Calculated properties

| compound | space group | system | functional | remark | result |
|---|---|---|---|---|---|
| clean CoSi2(111) whose top three atomic planes are Si, Co and Si, in that order | - | reaction MoO2Cl2 → MoOCl2* + O*, lateral cell area: 1.10 nm² | optB88-vdW//r²SCAN+rVV10 | r2SCAN+rVV10 missed its lab check on barriers; a higher saddle may lie on the way; other bonds change too; the adsorbed molecule has a nearly broken bond | energy barrier with respect to the adsorbed state 0.75 eV |
| aqueous oxidation of the Si-Si bond of SiH(GeH3)2-SiH3 (a cluster model of SiGe) by HO2⁻ | - | stepwise oxidation mechanism, 3 additional explicit waters, etchant concentration 1 mol/L | ωB97M-V/C-PCM//B3LYP-D4 | this method missed its lab check | Gibbs free energy of activation ΔG‡ at 25 °C for the greatest climb from the reactants or any previously reached minimum 51.2 kJ mol⁻¹; per-bond log10 TST rate (rate in s⁻¹) for 1 M etchant at T = 25 °C 3.8 |
| yttrium-doped R3m InGaZnO4 with a dopant concentration of 3.1×10²¹ cm⁻³ (25% of the gallium sites) | - | layered Ga/Zn ordering, periodically repeated neutral impurities, r2SCAN lattice of the pure host crystal, spin-orbit coupling not included | r2SCAN | not checked against measurements | number of free charge carriers in the host bands per impurity atom 0.00 |
| alpha-quartz germanium dioxide | - | nitrogen interstitial defect, most stable configuration on the diffusion path | r2SCAN | a rival form or path lies close; not checked against measurements | lowest principal value of the force dipole tensor at defect charge q = -1, Fermi level at the top of the valence band (positive when it dilates the crystal) -5.3 eV; second-largest principal value of the elastic dipole tensor P_ij at q = -1 with the Fermi level at the valence band edge (positive sign for expansion) 3.9 eV; P_1 in the -1 charge state for E_F = E_v (elastic dipole principal values ordered P_1 ≥ P_2 ≥ P_3, positive for dilatation of the crystal) 4.5 eV |
| zincblende cadmium sulfide | - | lithium substituting for cadmium | DD-RSH-CAM | this method missed its lab check | ε(1+/1-) − E_v 0.77 eV; E_c − ε(1+/1-) 1.91 eV |
| dried amorphous SiO2 substrate with exposed, strained silicon sites and 1.4 × 10¹⁴ free OH groups per cm² | - | F atom (bonded to Hf, and to Si of the surface) of intact adsorbed HfF4, adsorption density 0.69 nm⁻² | HSE06 ΔSCF on r²SCAN+rVV10 geometries | not checked against measurements; one small patch, and a learned potential made the glass; the surface is metastable, as it has a lower form; partly dissociated, with a bond stretched by over 18%; at best metastable, as a reacted form is lower | F 1s BE shift (reference: F attached to Hf in HfF4 vapor) 0.15 eV |
| 4H-silicon carbide | - | antimony substituting for carbon, 4H, hexagonal C site, charge state +1 | PBEsol | from a small supercell, whose images affect the defect strongly | nearest-neighbor Sb–Si distance (3 Si atoms) 2.30 Å; Sb–Si bond-stretching stiffness for each of the 3 Si atoms closest to Sb 18.2 eV/Å²; Sb–Si distance (4th nearest Si atom) 2.32 Å; k_stretch(Sb–Si) for the 4th nearest Si 16.4 eV/Å² |
| monoclinic HfO2 | P21/c | W on Hf's site, net spin 1 μB at charge +1 and 2 μB at charge 0 | DD-r²SCAN + one-dimensional multiphonon theory with HSE06 coupling | other routes probably dominate; such values missed their lab check badly, and real capture can be far faster | electron trapping cross-section at room temperature, direct multiphonon mechanism, trap charge +1 before capture 4.4e-21 cm² |
| a-InGaZnO4 (low density, 5.24 g/cc) | - | In atom (bonded to 4 O; 2.48 Å from the defect) at interstitial H (charge +1; as a hydroxyl; nearest metals Zn at 2.4 Å, In at 2.5 Å, In at 2.7 Å, In at 2.7 Å and Zn at 3.6 Å) | r2SCAN | such values missed their lab check, which had only other elements; a learned potential made the glass | ¹¹⁵In quadrupolar coupling constant C_Q 287 MHz; asymmetry η_Q of the quadrupole coupling tensor 0.45 |
| Si-for-Sc substitution at the coincidence-site-lattice interface of Al3Sc(111) with O-terminated α-quartz SiO2(0001) | - | solute on an Sc site, 2.7 Å from the interface, 0.87 nm²/solute, 3:4 matched surface cells, rotated 30°, SiO2 strained by 1.7%/1.7% | r2SCAN | not checked against measurements; an idealized interface, with no sites tried inside the SiO2; the partner has distorted; a lower structure may exist | energy change on moving the solute from a substitutional site in bulk Al3Sc to the segregation site -0.66 eV |
| gas-phase dissociative ionization e⁻ + NiCl2(NCMe) → NiCl2⁺ + MeCN + 2 e⁻ | - | NCMe: acetonitrile | PBE0-D3(BJ)//ωB97X-D3(BJ) | not checked against measurements; a ground state's spin is unsure | thermochemical threshold at 0 K 12.19 eV |
| dissociative electron attachment to gas-phase PH2(vinyl) yielding C2H3⁻ and neutral PH2 | - | - | B2GP-PLYP-D3(BJ)//ωB97X-D3(BJ) | not checked against measurements | thermochemical threshold at 0 K 2.79 eV |